First-principles data

Sr8Ge3N4 (#9); HSE06; calculated direct band gap: 0.82 eV; calculated Eg^SOC: 0.82 eV
CaSn3S4 (#6); r2SCAN+rVV10 shifted to the HSE06 gap; index of refraction at 27° to the a-axis for a wavelength of 589 nm: 4.20; n (λ = 589 nm, E at 33° to c): 4.40; refractive index along the b axis at 589 nm: 4.56
SrZn3Sn2 (C2/m); r2SCAN; unscreened Drude ħω_p: 2.65 eV; smallest principal value of unscreened ħω_p: 1.91 eV; lowest plasmon excitation energy: 11.94 eV; αs (opaque sample): 42 %; visible transmittance T_vis at a film thickness of 10 nm: 15 %; width of the photon-energy range with hyperbolic dispersion: 0.00 eV
C4H4N6O4 (#14); HSE06; calculated Eg: 2.6 eV
MnZrI6 (#163); r2SCAN+U+rVV10; ⟨q_Bader⟩(Mn): 1.21 e; ⟨q_Bader⟩(Zr): 2.04 e; ⟨q_Bader⟩(I): -0.54 e
orthorhombic perovskite neodymium cobaltate; r2SCAN+U shifted to the HSE06 gap; n(0): 2.41; optical dielectric constant: 5.81; RI at 589 nm: 2.57; static electronic birefringence: 0.035; birefringence at a wavelength of 589 nm: 0.044; Abbe coefficient: 9.9
samarium stannate (#227); r2SCAN; Vzz(Sn): 7.92 ×10²¹ V/m²; Sn quadrupolar asymmetry parameter ηQ: 0.00
Ba5Bi2O9(O2) (#5); r2SCAN; n(Ba 5p) per atom summed over filled states: 5.9; Ba 5p-band center vs. VBM (occupied states): -11.51 eV; n(Bi 6s) per atom summed over filled states: 1.0; Bi 6s-band center vs. VBM (occupied states): -9.05 eV; n(Bi 6p) per atom summed over filled states: 1.1; Bi 6p-band center vs. VBM (occupied states): -4.35 eV
Mn6TiO12 (P-1); r2SCAN+U; nearest-neighbour bond length d(Mn–O): 1.87 Å; nearest-neighbour bond length d(Ti–O): 1.88 Å
Pb2Br3F (#12); r2SCAN+rVV10; splitting of the top two valence bands: 0.12 eV
KNaCoO3 (C2/c); HSE06; magnitude of the largest Co magnetic moment within atomic spheres: 2.17 μ_B; magnitude of the largest O magnetic moment within atomic spheres: 0.36 μ_B
CuTeSe4 (#13); r2SCAN+rVV10; shear modulus: 15.2 GPa; elastic modulus: 39.9 GPa; Poisson ratio (ν): 0.31; calculated density: 5.54 g cm⁻³; hydrostatic bulk modulus: 34.4 GPa; universal elastic anisotropy index: 0.46
FeSnWO6 (#15); HSE06; calculated Eg: 1.9 eV
InSn2GeTe4 (#10); r2SCAN+rVV10; orbital-resolved DOS at EF for Te 5s (eV⁻¹ per Te atom): 0.023; orbital-resolved DOS at EF for Te 5p (eV⁻¹ per Te atom): 0.26
RbNb2PSe10 (#7); r2SCAN+rVV10; K/G: 1.79; speed of sound (longitudinal): 2.81 km s⁻¹; shear-wave speed cs: 1.59 km s⁻¹; average sound velocity: 1.77 km s⁻¹; Debye temperature TD: 176 K; minimum lattice contribution to the thermal conductivity: 0.37 W m-1 K-1
MnNiIrGa (#119); r2SCAN; ⟨q_Bader⟩(Mn): 0.84 e; ⟨q_Bader⟩(Ni): -0.13 e; ⟨q_Bader⟩(Ir): -1.23 e; ⟨q_Bader⟩(Ga): 0.52 e